Calculated properties

Calculations on monoclinic VCeRbO5 [C2/c, monoclinic] with r²SCAN yield a field gradient Vzz (V) of -0.93 ×10²¹ V/m², a field gradient's asymmetry (V) of 0.57, a quadrupole coupling size (V) of 1.17 MHz and a highest NQR line (V) of 0.242 MHz.